Calculated properties

1. surface reaction cyclo[CH2CH2CH2CHCH2CH2CHCH](ads) → cod(ads) + H(ads) on Ir(111), cod: 1,5-cyclooctadiene: rev-vdW-DF2 (remark: not checked against measurements) reaction energy relative to isolated adsorbed species, without coadsorbate interactions -0.05 eV
2. the reaction cyclo[CH2CH2CH2CH2CHCH]* → cyclo[CH2CH2CH2CHCHCH]* + H* on N/Ti-terminated TiN(100): rev-vdW-DF2 (remark: not checked against measurements) reaction energy relative to isolated adsorbed species, without coadsorbate interactions 0.58 eV
3. cubic Sc2O3 (Ia-3), F on O's site, charge +1, atom: O with 4 Sc at 2.02 to 2.18 Å, 4.2 Å from the defect: HSE06 ΔSCF on r2SCAN geometries (remark: such values missed their lab check) change in oxygen 1s binding energy from its perfect-crystal value 0.44 eV
4. C54 TiSi2(001) with one adsorbed Cl atom per cell, 157 Å² surface cell, with a the shortest axis and c the longest: r2SCAN (remark: the bare face reconstructs in this cell) mean length of the Ti–Cl bonds joining the added atoms to the substrate 2.28 Å
5. wurtzite-structure ZnO with 75% of its cation sites occupied by Mg, zero stress, single Mg36Zn12O48 SQS, homogeneous polarization switching via the nonpolar h-BN-like phase: HSE06 on r2SCAN+rVV10 geometries calculated bandgap (at the transition state) 4.27 eV
6. the gas-phase dissociation WHF5⁺ (rearranged) → WHF4⁺ + F: ωB97M-V//ωB97X-D3(BJ) (remark: not checked against measurements) fragmentation energy at 0 K 4.41 eV
7. amorphous InGaZnO4 of low density (5.24 g/cm³), O atom (bonded to 2 Ga and 1 Zn; 2.88 Å from the defect) at an O vacancy holding two H (charge +2; as one H on metal and a hydroxyl; the missing O was bonded to 2 In and 1 Ga; nearest metals Ga at 1.8 Å, In at 2.3 Å, In at 2.4 Å, Ga at 3.2 Å and In at 3.4 Å): LAK on r2SCAN geometries (remark: such values missed their lab check; a learned potential made the glass) ¹⁷O quadrupolar coupling constant C_Q 5.10 MHz
8. the aqueous cleavage of the Zn-O bond of Zn(OH)(H2O)2-OZn(OH)(H2O)2 (a cluster model of an oxide of In, Ga, Zn or Sn, such as IGZO or ITO) by OH⁻, 3 further explicit waters, etchant at 1 mol/L, hydrolysis: PBE0-D3(BJ)/SMD//B3LYP-D4 (remark: this method missed its lab check; the change with temperature is unreliable; the metal has fewer neighbors than in many solids, so may react far more easily than its film; the metal may hold too few waters; ωB97M-V's barriers on metals are below measured ones; forms with a further bridge, which can be much lower, were left out) log10 of the per-bond transition state theory rate in s⁻¹ at 80 °C in 1 M etchant 6.0
9. alpha-quartz silicon(IV) oxide (P3_221, no. 154), B–B defect pair (B_{Si}–B_{Si}), charge -1, spin 1/2, about C1 symmetry, nucleus: Si with 4 O at 1.60 to 1.63 Å, 3.81 Å from the atom with the most spin: HSE06 spin-up minus spin-down electron count in the atom's Voronoi cell 0.001 electrons, PAW-sphere p spin population of the atom 0.001 electrons, d-orbital spin population in the atom's PAW sphere 0.001 electrons
10. pristine (-111) facet of m-HfO2, one impact of a neutral 15 eV Ar atom, perpendicular impact on a slab at 0 K, lateral offsets of 0.80 Å from O lying 1.2 Å below the uppermost host atom and 1.59 Å from Hf lying 1.2 Å below it, depth negative above that atom: r2SCAN molecular dynamics (remark: the total energy wasn't well conserved; one trajectory, not a mean) potential energy change at 53.2 fs 7.84 eV, potential energy change at 75.5 fs 9.26 eV, potential energy change at 114.5 fs 7.63 eV, potential energy change at 132.5 fs 7.41 eV, potential energy change at 150.5 fs 4.98 eV, potential energy change at 186 fs 5.77 eV
11. amorphous indium gallium zinc oxide with an atomic ratio of In:Ga:Zn = 5:1:6, In atom (with a share of the trapped electrons; neighbours O at 2.12, 2.14 and 2.25 Å; nearest metal In at 2.98 Å; 2.99 Å from the defect) at an O vacancy holding one H (charge -1; as H on metal; the missing O was bonded to 1 In, 1 Ga and 1 Zn; nearest metals Ga at 1.8 Å, Zn at 2.1 Å, In at 2.7 Å, In at 3.0 Å and Zn at 3.0 Å): LAK ΔSCF on r2SCAN geometries (remark: not checked against measurements; a learned potential made the glass; it may ionize in a larger cell; metals trap two of the electrons, and in HSE06 such forms are almost never as stable as charge +1; includes a lasting rearrangement of the glass; without the cell's charged background, about 0.2 eV higher per unit of positive charge) XPS chemical shift ΔEb of the In 3d level relative to its mean in the defect-free film -0.34 eV
12. gaseous i-C3F7, name: heptafluoroisopropyl radical: ωB97M-V without VV10//ωB97X-D3(BJ) dipole moment μ 0.49 D
13. CHCHCHC* fragmentation step giving CHCHC* + CH* on an Ru(10-11) slab: optB88-vdW//rev-vdW-DF2 (remark: not checked against measurements) reaction energy relative to isolated adsorbed species, without coadsorbate interactions -0.41 eV
14. GaAs (F-43m) with C on 6.25% of the As sites (1.4×10²¹ cm⁻³), periodic array of neutral dopants, at the undoped r2SCAN lattice, no spin-orbit coupling: r2SCAN (remark: not checked against measurements) number of free holes per dopant atom 1
15. O-covered NiAl(110) at a coverage of 13.0 O atoms/nm², starting from the clean surface, reaction O(g) → O(surface), simulation cell with a 0.92 nm² cross-section parallel to the surface: RPBE//r2SCAN+rVV10 (remark: r2SCAN+rVV10 missed its lab check; a rebuilt layer, which a real surface needn't reach; r2SCAN+rVV10's magnetism here may be an artefact) mean energy change of the reaction on going from zero to this coverage -6.30 eV
16. SiC (carborundum) (P6_3mc, no. 186), SSSF (3,1) on (0001), 4H polytype, Zhdanov notation read towards the Si face, 3% compressive strain normal to the plane, including the work against that constant stress: HSE06 on r2SCAN geometries electron potential energy discontinuity at the fault, positive if higher on the cation-face side -0.008 eV
17. single Ni atom on suspended pristine single-layer 1H-MoS2, 6% biaxial tension applied: r2SCAN+rVV10 (remark: not checked against measurements) Eb for penetration through the sheet, from the landing site 1.46 eV
18. Mo((CH3)3CN)2(CH3NCH2)(N(CH3)2) adsorbed on Mo(321): rev-vdW-DF2 (remark: some starts fell apart, so it may be short-lived) nearest-neighbour distance from adsorbate Mo to surface Mo 2.78 Å, minimum adsorbate–surface C–Mo distance 2.28 Å, minimum adsorbate–surface H–Mo distance 2.11 Å, minimum adsorbate–surface N–Mo distance 1.94 Å, longest Mo–N bond in the adsorbed species 2.28 Å, longest C–N bond in the adsorbed species 1.49 Å
19. VSi2 (vanadium disilicide) (P6_222, no. 180), free-standing (10-10) slab, 0.74 nm thick,, 11 atomic layers, symmetric Si termination, as-cut d12 = 0.64 Å to the subsurface Si layer, T = 300 K, I ∥ [1-210]: r2SCAN (remark: not checked against measurements) ballistic-limit G/W 2.52 G₀/nm, ballistic conductance per unit cross-sectional area 0.264 ×10¹⁵ S/m², per-area ballistic conductance ratio (G/A)/(G/A)_bulk 0.646, σ/σ_bulk in the constant relaxation time approximation with τ = τ_bulk 0.578
20. β-trisilicon tetranitride, vacancy–C defect pair (V_{N}–C_{N}), defect charge 0, Cs point symmetry: HSE06 at r2SCAN's lattice d_min(C–Si) at the defect 1.681 Å
21. Br–In pair (neutral atoms, isolated), spin treatment: unrestricted, state: lowest found: scalar-relativistic r2SCAN net number of unpaired electrons at 1.4 Å 0.00, net number of unpaired electrons at 1.5 Å 0.00, net number of unpaired electrons at 1.6 Å 0.00, net number of unpaired electrons at 1.8 Å 0.00, net number of unpaired electrons at 2 Å 0.00, net number of unpaired electrons at 2.2 Å 0.00
22. an O vacancy with added S near the interface of amorphous HfO2 on amorphous InGaZn4O7, 0.2 Å into the amorphous HfO2 from interface 1: HSE06 (remark: one site in one model; includes a wider rearrangement of the stack; not checked against measurements) binding energy of S relative to a free S atom (positive if bound), charge state +1 before and after binding 3.15 eV
23. near-interface Si dangling bond with three Si neighbours in HfO2/SiO2/Si(001), 0.6 Å into the Si from interface 4, the lower (001) face of Si against SiO2, total charge 0, reaction: Si• + H2 → Si-H + H: HISS (remark: one path at one site in one model; the released atom ends up bonded, not free; an end point may not be fully relaxed; more than one step, with one saddle converged; the path dips below its end; the same calculation in HSE06 missed its lab check) reverse energy barrier 0.68 eV
24. tetragonal (P42/nmc) ZrO2 with Ce on 37.5% of the cation sites, stress-free, one quasi-random Zr20Ce12O64 cell: LDA (remark: not checked against measurements) direction-averaged optical permittivity 6.51